{"formula": "fluorine-terminated silicon (100) in the 2×1 reconstruction (one F at each end of every dimer)", "case": "one impact of a neutral 75 eV Ar atom, impinging normally, impact parameters 1.31 Å (Si, 2.5 Å below the top) and 0.63 Å (Si, 3.9 Å below the top), slab 0 K", "xc": "r2SCAN molecular dynamics", "remark": "the slab is thin for this impact; one trajectory, not a mean", "kinetic energy of the remaining atoms at the end of the simulation (551 fs) [eV]": 2.82, "final potential energy gain after 551 fs [eV]": 19.63, "energy extracted by the damping forces emulating the rest of the solid over the whole 551 fs run [eV]": 51.57}
{"formula": "α-quartz SiO2(0001) with 9.7 geminal silanols per nm²", "case": "one impact of a neutral 50 eV Ar atom, incident along the normal, aimed at a point 0.1 Å from the highest Si atom, on a line that passes 1.36 Å from O at the top and 1.42 Å from O 0.2 Å below the top, slab at 0 K", "xc": "r2SCAN molecular dynamics", "remark": "the total energy wasn't well conserved; one trajectory, not a mean", "kinetic energy of the remaining atoms at the end of the simulation (401 fs) [eV]": 10.32, "final potential energy gain after 401 fs [eV]": 16.01, "energy extracted by the damping forces emulating the rest of the solid over the whole 401 fs run [eV]": 23.39}
{"formula": "β-Si3N4(0001) with 6.0 NH2 and 6.0 NH per nm² after 4.0 NH2 per nm² were exchanged for F", "case": "one impact of a neutral 25 eV Ar atom, incident along the normal, aimed at a point 0.1 Å from the highest Si atom, on a line that passes 0.54 Å from H 0.8 Å above the top and 0.95 Å from N at the top, slab at 0 K", "xc": "r2SCAN molecular dynamics", "remark": "the total energy wasn't well conserved; one trajectory, not a mean", "kinetic energy of the remaining atoms at the end of the simulation (277 fs) [eV]": 4.49, "final potential energy gain after 277 fs [eV]": 6.39, "energy extracted by the damping forces emulating the rest of the solid over the whole 277 fs run [eV]": 10.73}